[r2SCAN+U] Mn2V3O8 in C2/m, #12, Va_O⁰: total magnetic moment difference (cell with one vacancy minus perfect cell) = 2 μ_B
[HSE] CdTeO4 in P2/c: magnetic moment = 0.0 μB/atom
[HSE] Ti3GeO8 in P2/m, #10: calculated smallest valence-to-conduction band separation at the same k-point = 3.19 eV
[r2SCAN+rVV10] palladium ditelluride in P-3m1, #164, non-spin-polarized: enthalpy of formation = -0.3 eV/atom; vs expt.: PdTe2 (P-3m1): formation enthalpy = -75.75 kJ/mol, or -0.2617 eV/atom (298.15 K, solution calorimetry)
[r²SCAN] Hf2Zr8NiSb5 in I422, #97: shear modulus μ = 59 GPa, tensile modulus = 153 GPa
[r²SCAN] Ti16CoSi31 in C2: calculated band gap = 0.0 eV
[HSE06, as a correction to r2SCAN] CaY2O4 (010) in Pnma, #62, against: GaN: ionization energy (HSE06) = 5.19 eV, HSE06 electron affinity = -0.12 eV
[RPBE] AgTaS3 (001) in Cmcm, #63: ΔE_H (RPBE) = 0.45 eV
[r²SCAN] Ca2BN2F (110) in Pnma, #62: surface energy = 0.9 J/m²
[r²SCAN] LaAgO2 in R-3m: enthalpy of formation = -2.4 eV/atom
[r²SCAN] Ni3N in P6322, (10-11) surface, no spin: surface energy = 1.8 J/m²
[r²SCAN] LaMgGa3O7 in Cmm2: magnetic moment = 0.0 μB/atom
[r²SCAN] rhodium dioxide in P4_2/mnm, #136: shear modulus μ = 88 GPa, tensile modulus = 236 GPa
[r²SCAN] Y2Si3O3N4 melilite: cell volume per atom = 12 A^3/atom
[r2SCAN, for its lowest face] V4SiC2 in Cmcm, #63: surface formation energy per unit area = 2.00 J/m², work function = 4.47 eV
[the study of adsorption in HSE06 (starting from r2SCAN's structures)] GeSiS4 (110) in I222, #23, slab: large: CO adsorption energy (HSE06) = -0.01 eV